| Formula | System | Theory | Remark | Result |
|---|---|---|---|---|
| bare Ru(0001) slab | reaction [C6H5N]H* + Hf(OtBu)4 → [C6H5N]Hf(OtBu)3* + tBuOH (Hf(OtBu)4 = tetrakis(tert-butoxo)hafnium) at a full inhibitor layer of aniline (bound by aniline → C6H6N* + ½ H2; 1.9 per nm²), A = 1.57 nm² per cell | r²SCAN+rVV10 | - | Bader net atomic charge of the reacting N at the saddle point -1.34 e; Bader net atomic charge of the reacting H at the saddle point 0.56 e; Bader net atomic charge of the reacting Hf at the saddle point 2.64 e; Bader net atomic charge of the reacting O at the saddle point -1.23 e |
| a-Al2O3 (7.2 OH/nm²) | reaction [C4H12NSi]* + Mo(CO)6 → [C4H12NSi]Mo(CO)5* + CO at a full inhibitor layer of bis(dimethylamino)dimethylsilane (bound by SiMe2(NMe2)2 + H* → SiC4H12N* + C2H7N; 1.8 per nm²), less one molecule per cell,, A = 1.11 nm² per cell | r²SCAN+rVV10 | one patch of a glass that a learned potential made; the slab has a lower form | Bader net atomic charge of the reacting N at the saddle point -1.43 e; Bader net atomic charge of the reacting Mo at the saddle point 1.46 e; Bader net atomic charge of the reacting C at the saddle point 1.11 e |
| bare W(110) | reaction C2H3O2* + NH3 → AcOH + NH2* at a full inhibitor layer of acetic acid (bound by AcOH → C2H3O2* + ½ H2; 7.4 per nm²), 1.48 nm² cell | r²SCAN+rVV10 | - | Bader net atomic charge of the reacting N at the saddle point -1.25 e; Bader net atomic charge of the reacting H at the saddle point 0.64 e |
| a-Si3N4 slab terminated by NH2 (4.3 nm⁻²) and NH (4.3 nm⁻²) | reaction N-H* + MoO2Cl2 → N-MoO2Cl* + HCl at a full inhibitor layer of dichlorodimethylsilane (bound by SiMe2Cl2 + H* → SiC2H6Cl* + HCl; 2.6 per nm²), A = 1.16 nm² per cell | r²SCAN+rVV10 | one patch of a glass that a learned potential made; the slab has a lower form | Bader net atomic charge of the reacting N at the saddle point -1.67 e; Bader net atomic charge of the reacting H at the saddle point 0.39 e; Bader net atomic charge of the reacting Mo at the saddle point 2.53 e; Bader net atomic charge of the reacting Cl at the saddle point -0.44 e |